## C-type Y$_2$O$_3$, Fe replacing Y, charge -2, spin 3/2, on the Y site with 6 O at a mean 2.28 Å, about C1 symmetry, nucleus: Fe with 3 O at 1.96 to 2.14 Å, part of the defect and with the most spin
r²SCAN on HSE06 geometries results
remark: transition-metal guests' couplings missed their lab check; the orbital term is left out, and may be large
isotropic ⁵⁷Fe hyperfine coupling a: -28.6 MHz
axial ⁵⁷Fe hyperfine coupling b (A∥ = a + 2b): 5.15 MHz